Simulation summary

When monoclinic Ag1 Ba1 I4 Tl1 (space group P2_1/m) is calculated with r2SCAN+rVV10, the energy above hull is 43 meV/atom, the cohesive energy is 3.08 eV/atom, the density is 5.71 g/cm³ and the formation energy with spin-orbit coupling is -1.111 eV/atom. We ran DFT-r2SCAN on tetragonal Co1 Fe1 Pd4 (space group P4/mmm) and found that its unscreened plasma energy of free electrons is 6.50 eV, its least unscreened plasma energy over polarisations is 5.61 eV, its lowest plasmon is 8.31 eV, its plasmonic quality −ε1/ε2 at 633 nm is 0.51, its sunlight absorbed by an opaque piece is 31 % and its daylight through a 10 nm film is 20 %. When tetragonal Mo2 Nb1 V3 (space group P4/mmm) is calculated with DFT-r2SCAN, the mean Bader charge (Nb) is -0.07 e, the mean Bader charge (V) is 0.49 e and the mean Bader charge (Mo) is -0.70 e. We ran r2SCAN+rVV10 on orthorhombic Cr1 Cu1 Rb2 S4 (space group Fddd) and found that its calculated whole band gap of the insulating spin is 1.79 eV. We ran r2SCAN+rVV10 on RbAg2Sc3Te6 (space group C2/m) and found that its electrons per atom (filled shells, Rb 4p) is 6.0, its band centre from the valence band top (filled shells, Rb 4p) is -12.18 eV, its electrons per atom (filled shells, Ag 4d) is 9.9, its band centre from the valence band top (filled shells, Ag 4d) is -4.62 eV, its electrons per atom (filled shells, Sc 3d) is 1.7 and its band centre from the valence band top (filled shells, Sc 3d) is -2.56 eV. We ran r2SCAN+U+rVV10 on monoclinic Cd1 Cl6 Rb1 V1 (space group C2) and found that its net magnetic moment is 0.0 μB/atom. When Ti4NbRu3 (space group Pmmm) is calculated with DFT-r2SCAN, the colour CIELAB (L*) is 82, the colour CIELAB (a*) is -1, the colour CIELAB (b*) is 3 and the colour CIELAB (C*) is 3. When triclinic Au1 Ba1 F6 H1 (space group P-1) is calculated with DFT-r2SCAN, the volume is 15 Å³/atom. When CsHg2VBr8 (space group P-1) is calculated with r2SCAN+rVV10, the Neel temperature is 4.6 K, the mean field temperature is 20 K, the Curie Weiss temperature is -17 K, the magnon bandwidth is 5.5 meV and the fastest magnon speed is 4.9 km/s. When KCaAsS4 (space group P21/m) is calculated with DFT-HSE06, the calculated band gap is 3.0 eV. When hexagonal Ge2 Ir1 Mg3 Sc3 (space group P-62m) is calculated with DFT-r2SCAN, the volume is 19 Å³/atom. When orthorhombic In2 Mg3 Rh1 (space group Cmmm) is calculated with DFT-r2SCAN, the volume is 20 Å³/atom. We ran r2SCAN shifted to the HSE06 gap on monoclinic Cs2 Mo3 O12 Zr1 (space group C2/c) and found that its refractive index at 589 nm (along c) is 1.85, its refractive index at 589 nm (along b) is 1.89 and its refractive index at 589 nm (perpendicular to the bc plane) is 1.91. We ran DFT-r2SCAN on type-I clathrate Sn (space group Pm-3n) and found that its gap slope with pressure is 80.0 meV/GPa, its calculated gap slope with log volume is -2.98 eV, its calculated least direct gap slope with log volume is -3.02 eV and its hydrostatic bulk modulus is 37.3 GPa. In the lab, Sn (I41/amd) shows a bulk modulus of 54.2 GPa. We ran r2SCAN shifted to the HSE06 gap on Rb2Pd(NO2)2Cl2 (space group Cmce) and found that its refractive index at long wavelengths is 1.83, its electronic permittivity is 3.33, its refractive index at 589 nm is 1.92, its birefringence at long wavelengths is 0.024, its birefringence at 589 nm is 0.054 and its Abbe number is 9.5. When orthorhombic Cd1 O4 Pb1 Zn1 (space group Imma) is calculated with DFT-r2SCAN, the electrons per atom (filled shells, Zn 3d) is 9.9, the band centre from the valence band top (filled shells, Zn 3d) is -4.69 eV, the electrons per atom (filled shells, O 2p) is 5.1 and the band centre from the valence band top (filled shells, O 2p) is -2.42 eV.